{"compound": "an O vacancy near the interface of amorphous HfO2 on amorphous SiO2", "system": "0.8 Å into the amorphous SiO2 from interface 1", "method": "DFT-HSE06", "remark": "one site in one model; one charge is only metastable; a lower state of another sort isn't counted; this method missed its lab check", "(0/-2) charge transition level above the VBM of amorphous HfO₂ [eV]": 5.71}
{"compound": "interstitial oxygen near the interface between amorphous HfO₂ and the underlying amorphous Al₂O₃", "system": "defect bonded to 1 Al and 2 Hf at q = +2 and to 2 Al and 1 Hf at q = -2, located in amorphous Al₂O₃ 1.9 Å from interface 1", "method": "DFT-r2SCAN", "remark": "one site in one model; the defect moves or rebonds away from this site; not converged with the cell's size; its depth differs with its charge; the same calculation in HSE06 missed its lab check", "(0/-2) charge transition level above the VBM of amorphous HfO₂ [eV]": 1.63}